amorphous phase of In-Ga-Zn-O with 1:1:4 cation stoichiometry, O atom (neighbours Ga at 1.83 Å (which has 4 O), Zn at 1.92 Å (4 O), Zn at 1.98 Å (4 O)), melt-quench model no. 2, without defects, 1 eV smearing, energy calibration from the experimental ZnO peak position by r2SCAN with a full core hole (remark: such values missed their lab check; a learned potential made the glass) -> E_onset (O K-edge, σ = 0.25 Mb) 532.29 eV, intensity-weighted mean energy of the O K-edge absorption (528–548 eV) 538.46 eV, energy of the 1st of 2 peaks in the oxygen K-edge X-ray absorption spectrum 534.5 eV, E_peak (O K-edge XAS, 2nd of 2 peaks) 537.0 eV